Formula & Symmetry & Case & Method & Result & expt. \\
\hline
tetragonal Al1 As1 In1 Sb1 & P4/mmm, No. 123 & - & PET-MAD-S 1.6 (machine-learned potential) & shear modulus (Hill average) 27.43 GPa; Young's modulus (Hill average) 71.79 GPa; elastic constant C11 102.0 GPa; elastic constant C12 64.01 GPa; elastic constant C13 25.16 GPa; elastic constant C33 131.1 GPa & - \\
L10 NiFe & P4/mmm, No. 123 & - & DFT-r2SCAN & density 8.526 g/cm³; mean distance to the nearest neighbour 2.506 Å; lattice constant a 2.511 Å; lattice constant c 3.537 Å; shortest distance from Ni to another atom 2.506 Å & a = 2.533, c = 3.582 Å (tetrataenite, tetraauricupride type, primitive tetragonal cell, Z=1); NiFe (tetrataenite, P4/mmm): density 8.275 g/cm³ (calculated from cell) \\
orthorhombic Al1 As2 Ga2 P1 & Imm2, No. 44 & -3% (010) biaxial strain, out-of-plane dimension fixed & HSE06@PBE & computed band gap 1.67 eV & - \\
tetragonal Co2 P2 Y1 & P4/nmm, No. 129 & - & OFR2 & net magnetic moment 0.12 μB/atom & - \\